Computed values

initially clean Mo(110) with 10.7 N atoms added per nm², recoil ejection of N from the surface, outward normal impulse on the nitrogen atom, bound to the surface via 3 molybdenum neighbors and recessed 0.33 Å from the highest atom, 0.84 nm² simulation cell at 0 K | r2SCAN | mean N–Mo anchoring bond length, pre-kick 1.98 Å | Bader partial charge on the recoil nitrogen atom before it is kicked -1.12 e | average net atomic charge (Bader) per Mo atom bonded to it before the recoil is applied 0.90 e